Computed values

We ran r²SCAN on BaZnP2O7 (space group P-1) and found that its one-dimensional r.m.s. amplitude of vibration of barium atoms at 298 K is 0.095 Å, its one-dimensional r.m.s. amplitude of vibration of zinc atoms at 298 K is 0.097 Å, its one-dimensional r.m.s. amplitude of vibration of phosphorus atoms at 298 K is 0.082 Å and its one-dimensional r.m.s. amplitude of vibration of oxygen atoms at 298 K is 0.105 Å.